crystal; symmetry; case; theory; remark; result
Sc6SeS5; C2/m; -; DFT-HSE06; -; calculated band gap Eg 0.00 eV
TiTe4; P4/mcc; -; DFT-r2SCAN; -; average volume per atom 30.3 A^3/atom
ZnWO4; P2/c; As replacing W, 1 out of 4; TASK; -; "calculated largest spacing between adjacent energy levels near the Fermi level 3.142 eV; calculated HOMO-LUMO gap 0.000 eV"
B2 TiRu; -; Pb replacing Ru, 25% Pb substitution; DFT (LDA); -; electronic DOS in a window of about ±0.4 eV centered on the Fermi energy 0.884 states/eV per atom
In6P2As3Sb; Pmm2; Ge replacing As (site 1 of 2), 1 out of 6; DFT-HSE06; -; calculated HOMO-LUMO gap 0.000 eV
VAu6Ag; P4/mmm; neutral Au vacancy (next to 8 Au and 4 V), 32-atom cell; PBEsol+DMFT; -; "largest lasting magnetic moment of any d shell in the paramagnetic regime 3.229 Bohr magnetons; largest instantaneous d-electron local moment 3.403 Bohr magnetons"
Y2HfGa2; P4/mbm; (100) surface, 7.3 Å film; HSE12s; -; electronic DOS in a window of about ±0.2 eV centered on the Fermi energy 0.818 states/eV per atom
NbW8; I4/mmm; -; PET-OMat-S (machine-learned potential); without LO-TO splitting; ω_max(Γ) 247 cm⁻¹